[HSE06] O vacancy near the interface of amorphous Al2O3 on cubic bixbyite In2O3(001), 0.1 Å into the bixbyite In2O3 from interface 2, at a site bonded to 1 Al + 2 In (remark: one site in one model; one charge is only metastable; this method missed its lab check; includes rebonding): vertical level above valence band of bixbyite In2O3 (charge +1 to +2) = 1.85 eV, relaxation energy after the vertical transition (charge +1 to +2) = 1.20 eV, mass-weighted displacement ΔQ between the charge states (+2/+1) = 4.9 amu^½ Å